Computed values

Formula, Symmetry, System, Functional, Migration barrier in all three directions [eV]
ordered Cd0.5Zn0.5Se, R3m, "interstitial selenium (Se(i)) diffusion, path: the easiest that leads in all three directions", r2SCAN+rVV10 on a learned potential's paths, 0.80
ordered Cd0.2Zn0.8Se, I-4m2, "interstitial zinc (Zn(i)) diffusion, ion charge: 2, path: the easiest that leads in all three directions", r2SCAN on a learned potential's paths, 0.88
barium metaniobate, Pbam, "interstitial barium (Ba(i)) diffusion, ion charge: 2, path: the easiest that leads in all three directions", r2SCAN on a learned potential's paths, 3.71
DyMoO4Cl, C2/m, "Cl migration by the vacancy mechanism, charge: -1, path: the easiest that leads in all three directions", r2SCAN on a learned potential's paths, 1.93
HfNiGa intermetallic, P-62m, "interstitial gallium (Ga(i)) diffusion, path: the easiest that leads in all three directions", r2SCAN on a learned potential's paths, 0.63
YNiGe3 (yttrium nickel germanide), Cmmm, "interstitial germanium (Ge(i)) diffusion, path: the easiest that leads in all three directions", r2SCAN on a learned potential's paths, 1.98